At the r2SCAN+rVV10 level, Na5BiTe4 in Immm shows an electron mass (along a) of 0.13 m_e, an electron mass (along b) of 0.36 m_e and an electron mass (along c) of 28 m_e.
According to r2SCAN+rVV10, cesium bismuth bromide perovskite has an electron mass (in the ab plane) of 0.34 m_e and an electron mass (along c) of 0.74 m_e.
According to r²SCAN, BaMnS3 in P63/mmc has an electron mass (in the ab plane) of 0.97 m_e and an electron mass (along c) of 0.48 m_e.
At the r²SCAN level, Ba2Cu2Te4O11Br2 in P-1 shows an electron mass (at 20° from b) of 3.2 m_e and an electron mass (at 16° from [110]) of 5.2 m_e.
According to r²SCAN, BaSc2O(BO3)2 in R32 has an electron mass (in the ab plane) of 0.62 m_e and an electron mass (along c) of 0.75 m_e.
At the r²SCAN level, TbPS4 (terbium thiophosphate) in I41/acd shows an electron mass (in the ab plane) of 1.9 m_e and an electron mass (along c) of 1.5 m_e.
According to r2SCAN+U, VP2O7 in P21/c has an electron mass (at 5° from c) of 2.4 m_e, an electron mass (along b) of 2.5 m_e and an electron mass (at 5° from the normal to the bc plane) of 3.5 m_e.
At the r2SCAN+rVV10 level, C8H16N2O3 in P-1 shows an electron mass (at 8° from [10−1]) of 1.7 m_e, an electron mass (at 10° from [101]) of 6.0 m_e and an electron mass (normal to the ac plane) of 33 m_e.
According to r²SCAN, Bi(SeO3)Cl in Pnma has an electron mass (along b) of 0.77 m_e, an electron mass (along c) of 1.2 m_e and an electron mass (along a) of 1.6 m_e.
At the r²SCAN level, TiTaSbO6 in P-1 shows an electron mass (at 2° from [1−10]) of 2.0 m_e, an electron mass (at 19° from [110]) of 7.3 m_e and an electron mass (at 10° from c) of 14 m_e.
At the r2SCAN+U level, Sr2FeMoO6 (SFMO) in P21/c shows an electron mass (along b) of 0.49 m_e, an electron mass (along a) of 0.55 m_e and an electron mass (normal to the ab plane) of 28 m_e.
According to r²SCAN, K2Be5As4 in Cmcm has an electron mass (along c) of 0.39 m_e, an electron mass (along b) of 0.45 m_e and an electron mass (along a) of 0.64 m_e.
According to r2SCAN+U, Sr2MnTiO5 in Ima2 has an electron mass (along c) of 0.52 m_e and an electron mass (along b) of 0.54 m_e.
According to r²SCAN, In(IO3)3 (indium iodate) in P63 has an electron mass (in the ab plane) of 1.4 m_e and an electron mass (along c) of 1.4 m_e.
According to r2SCAN+rVV10, CoInTiTe3 in P21/m has an electron mass (along b) of 1.4 m_e, an electron mass (at 4° from a) of 2.1 m_e and an electron mass (at 4° from the normal to the ab plane) of 8.2 m_e.
According to r²SCAN, Li4BeH6 in Cc has an electron mass (at 2° from [101]) of 1.1 m_e, an electron mass (at 3° from [10−1]) of 1.5 m_e and an electron mass (along b) of 1.6 m_e.